Simulation summary

The point defect Cd_Te^{0} (site 2 of 4) in Cd2STe (R3m) (48-atom cell, chemical potentials of the pure elements) was studied in SevenNet-l3i5 (machine-learned potential), where its E_form equals 1.9 eV.
The point defect Sc_Al^{0} in ScTaAl4 (F-43m) (24-atom cell, chemical potentials of the pure elements) was studied in HSE06 (remark: doubtful: it includes the strain energy of another functional's geometry), where its E_form equals 1.4 eV.
Within N12, a neutral H interstitial in Ga2MnWO8 (Cmmm) (24-atom cell, from the pure elements) (remark: doubtful: it includes the strain energy of another functional's geometry) is found to have an E_form of -0.8 eV.
The point defect V_Te^{0} in La4PoTe3 (Pm-3m) (32-atom cell, chemical potentials of the pure elements) was studied in PBEsol, where its E_form equals 4.1 eV.
Within HSE06, the point defect v_V^{0} (site 4 of 5) in V12Pt3As (Pmmm) (32-atom cell, chemical potentials of the pure elements) (remark: doubtful: it includes the strain energy of another functional's geometry) is found to have an E_form of 3.0 eV.
Within r2SCAN+rVV10, the point defect V_W^{0} in WNi2 (P6/mmm) (nickel-rich, 36 atoms/cell) is found to have an E_form of 3.8 eV.
The point defect V_Co^{0} in MgCoB (P4/nmm) (24-atom cell, chemical potentials of the pure elements) was studied in r²SCAN, where its E_form equals 2.5 eV.
The point defect V_Ag^{0} (site 2 of 2) in RbAgBr3 (I4/m) (30-atom cell, chemical potentials of the pure elements) was studied in PET-OMAD-S (machine-learned potential), where its E_form equals 1.3 eV.
The point defect V_Rh^{0} in YRh2Zn3 (P6/mmm) (36-atom cell, chemical potentials of the pure elements) was studied in PBEsol, where its E_form equals 1.5 eV.
The point defect Te_Se^{0} (next to 2 Hf and 1 Ta) in HfTaSe2Te2 (P-1) (24-atom cell, chemical potentials of the pure elements) was studied in r2SCAN+D3(BJ), where its E_form equals 0.9 eV.
The point defect V_Zn^{0} in CaZn4Al2 (I4/mmm) (28-atom cell, chemical potentials of the pure elements) was studied in SevenNet-0 (machine-learned potential), where its E_form equals 0.4 eV.
The point defect Se_Hg^{0} in HgGaAlS3Se (P1) (35-atom cell, chemical potentials of the pure elements) was studied in MACE-MPA-0 (machine-learned potential), where its E_form equals 1.7 eV.
Within TPSS, the point defect V_K^{0} in perovskite KNiF3 (40-atom cell, chemical potentials of the pure elements) (remark: doubtful: it includes the strain energy of another functional's geometry) is found to have an E_form of 4.5 eV.
Within r²SCAN, the point defect V_Mg^{0} in MgPtAs (F-43m) (48-atom cell, chemical potentials of the pure elements) (remark: doubtful) is found to have an E_form of 1.2 eV.
Within MACE-MPA-0+D3(BJ) (machine-learned potential), the point defect V_P^{0} (next to 1 Al, 2 Ga and 1 In) in InGaAlP3 (P21) (24-atom cell, chemical potentials of the pure elements) is found to have an E_form of 2.7 eV.
Within MACE-MPA-0 (machine-learned potential), a neutral Al-on-As antisite (site 4 of 6) in In5AlAs6 (P3m1) (36-atom cell, from the pure elements) is found to have an E_form of 1.5 eV.
Within rMS-RPBEl, the point defect B_i^{0} in Mg14NiSn (P-6m2) (32-atom cell, chemical potentials of the pure elements) (remark: doubtful: it includes the strain energy of another functional's geometry) is found to have an E_form of 1.1 eV.
Within HSE06, the point defect Ta_W^{0} in TaWMo2 (P4/mmm) (32-atom cell, chemical potentials of the pure elements) (remark: doubtful: it includes the strain energy of another functional's geometry) is found to have an E_form of -0.3 eV.
Within PBEsol, the point defect V_La^{0} (6-fold site) in La5Ga2Sn (I4/mcm) (32-atom cell, chemical potentials of the pure elements) is found to have an E_form of 1.7 eV.
Within HSE06, the point defect V_B^{0} in NaSrBO3 (P21/c) (48-atom cell, chemical potentials of the pure elements) (remark: doubtful: it includes the strain energy of another functional's geometry) is found to have an E_form of 10.9 eV.
Within PET-OMat-S (machine-learned potential), a neutral Mg-on-Ga antisite in Mg3Y3PdGa2 (P31m) (27-atom cell, from the pure elements) is found to have an E_form of 1.7 eV.
The point defect Te_Co^{0} (next to 2 Br and 4 Te) in Co2Te2ClBr (Pmm2) (24-atom cell, chemical potentials of the pure elements) was studied in BEEF-vdW (remark: doubtful: it includes the strain energy of another functional's geometry), where its E_form equals 1.9 eV.
Within r²SCAN, the point defect V_C^{0} in Ti2AlC (R-3m) (28-atom cell, chemical potentials of the pure elements) is found to have an E_form of 3.4 eV.
Within r²SCAN, the point defect Mo_Se^{0} (site 7 of 8) in Ta2WMoSe8 (P1) (24-atom cell, chemical potentials of the pure elements) (remark: doubtful: it includes the strain energy of another functional's geometry) is found to have an E_form of 4.0 eV.
Within r²SCAN, the point defect V_Ga^{0} in Ca2Pd3Ga (R-3m) (24-atom cell, chemical potentials of the pure elements) is found to have an E_form of 2.4 eV.
Within r2SCAN+SOC, the point defect V_Si^{0} (9-fold site) in La2PtSi2 (C2/m) (30-atom cell, chemical potentials of the pure elements) (remark: doubtful: it includes the strain energy of another functional's geometry) is found to have an E_form of 2.3 eV.
The point defect V_Mo^{0} (site 2 of 3) in NbMo3SSe7 (P3m1) (36-atom cell, chemical potentials of the pure elements) was studied in N12 (remark: doubtful: it includes the strain energy of another functional's geometry), where its E_form equals 5.6 eV.
The point defect v_Mo^{0} in V2MoCo (Fm-3m) (32-atom cell, chemical potentials of the pure elements) was studied in r2SCAN+rVV10, where its E_form equals 2.1 eV.
Within r2SCAN+SOC, a neutral N vacancy (site 1 of 8) in Y4Sc3InN8 (R3m) (48-atom cell, from the pure elements) (remark: doubtful: it includes the strain energy of another functional's geometry) is found to have an E_form of 2.5 eV.
Within HSE06, the point defect Al_Ta^{0} in TaCu2Al (P4mm) (32-atom cell, chemical potentials of the pure elements) (remark: doubtful: it includes the strain energy of another functional's geometry) is found to have an E_form of 0.0 eV.
A neutral Ir vacancy in Y2IrRh (P4/mmm) (32-atom cell, from the pure elements) was studied in MACE-MPA-0 (machine-learned potential), where its E_form equals 1.3 eV.
Within r²SCAN, the point defect V_Rh^{0} (8-fold site) in Ru2Rh3CoAl6 (I4/mmm) (24-atom cell, chemical potentials of the pure elements) is found to have an E_form of 2.9 eV.